Computed values

SnO (space group Cmce, No. 64) was studied in r2SCAN+rVV10, where its calculated VBM–CBM gap equals 1.64 eV. Measurements on SnO (P4/nmm) find a band gap of 0.7 eV.

Within HSE, the (1 0 2) surface of chalcopyrite CuAlS2 (outermost layer CuAlS2, subsurface CuAlS2, from the bulk band edges) is found to have an E_vac − E_CBM of 3.22 eV.